Compound & Case & Method & Remark & Bond length d(Al-H) [angstrom] & d_min(Al–Al) [angstrom] & Largest bond length d(Al–Al) [angstrom] \\
\hline
adsorbate-free Al(111) & surface Al atom (bonded to H and 9 Al; level with the adsorbate-free surface's top heavy atom) beside the adsorbed product of the step OMe* → H2C=O* + H* (earlier: OMe is adsorbed alone), 0.91 nm⁻² coverage & r²SCAN+rVV10 & the product may have lower forms & 1.79 & 2.70 & 3.00 \\